At the DFT-r2SCAN level, Pd₃W (I4/mmm, #139) (under uniaxial strain of +1% in the [110] direction) shows a unit-cell parameter a of 3.865 Å, a lattice parameter c of 7.940 Å, a D_calc of 14.09 g/cm3, an average nearest-neighbor distance ⟨dNN⟩ of 2.717 Å, a shortest bond length from Pd to its first coordination sphere of 2.717 Å and a longest Pd bond length in the first coordination shell of 2.770 Å.
At the DFT-HSE06 level, W8Al3C (P422) shows a cell volume per atom of 14.3 Å³/atom.